hexagonal Sn$_{3}$O$_{5}$Te (space group P$\bar{6}$2m, no. 189); r²SCAN+rVV10; net magnetization: 0.0 μ_B/atom
monoclinic Co$_{3}$GaGe$_{3}$ (space group C2, no. 5); r2SCAN; net magnetization: 0.0 μ_B/atom
monoclinic Pt$_{2}$SnVSe$_{6}$ (space group P2$_{1}$/m, no. 11); r²SCAN+rVV10 (remark: the magnetic order is undecided); net magnetization: 0.1 μ_B/atom
hexagonal HfRu$_{2}$Se$_{6}$ (space group P6$_{3}$/mcm, no. 193); r²SCAN+rVV10; net magnetization: 0.0 μ_B/atom
Hf2TiO5 (space group Cmcm); r²SCAN+U (remark: the magnetic order is undecided); net magnetization: 0.2 μ_B/atom
orthorhombic Rb$_{2}$LaF$_{5}$ (space group Pnma, no. 62); PBE0; net magnetization: 0.0 μ_B/atom
monoclinic Ta$_{3}$Fe$_{2}$Si (space group Pm, no. 6); r2SCAN; net magnetization: 0.0 μ_B/atom
monoclinic Nb$_{2}$Mo$_{2}$O$_{11}$ (space group Cm, no. 8); r2SCAN; net magnetization: 0.0 μ_B/atom
trigonal WMo$_{2}$N$_{3}$ (space group P3m1, no. 156); r2SCAN; net magnetization: 0.0 μ_B/atom
LaYNi2Te5 (space group P1); r²SCAN+rVV10; net magnetization: 0.0 μ_B/atom
tetragonal Cs$_{5}$KAsI$_{3}$ (space group P4/nmm, no. 129); r²SCAN+rVV10; net magnetization: 0.0 μ_B/atom
V2O5 (space group F-43m); r²SCAN+rVV10; net magnetization: 0.0 μ_B/atom